Computed values

normal Si–O bond near the interface of SiO₂ on Si₀.₅Ge₀.₅(001) with its lattice strained to that of Si, 0.6 Å into the Si0.5Ge0.5 from interface 1, total charge 0, reaction: Si-O + NH3 → Si-NH2 + H-O / RPBE (remark: one path at one site in one model; the bonds that change differ from those named; more than one step, with one saddle converged; not checked against measurements) / forward barrier 1.70 eV / reverse barrier 0.19 eV
regular As-As bond near the Al₂O₃/As-terminated GaAs(001) interface, 1.0 Å into the GaAs from interface 1, the upper As-terminated (001) face of GaAs against Al2O3, total charge +1, reaction: among the atoms of As-H-As, a step that breaks As-As and As-H and forms As-As and As-H / HISS (remark: one path at one site in one model; a more direct path may be much lower; a lower spin state wasn't relaxed; not checked against measurements) / forward barrier 1.12 eV / reverse barrier 1.42 eV
an N vacancy near the interface of SiO2 on GaN(1-100), 6.2 Å into the GaN from interface 1, total charge +2, reaction: H in the N vacancy → the vacancy + H on a nearby anion / HISS (remark: one path at one site in one model; a higher saddle may be missing; not checked against measurements) / forward barrier 2.51 eV / reverse barrier 1.19 eV
Si dangling bond (Si₂Ge back-bonds) near the interface of HfO₂/SiO₂ with Si₀.₅Ge₀.₅(001) strained to the Si lattice, 0.6 Å into the Si0.5Ge0.5 from interface 4, the lower (001) face of Si0.5Ge0.5 against SiO2, total charge +1, reaction: Si-H + H in a bond of the channel → bare Si + H2 / HISS (remark: one path at one site in one model; the same calculation in HSE06 missed its lab check) / forward barrier 0.86 eV / reverse barrier 0.34 eV / reaction energy (final less initial state) 0.51 eV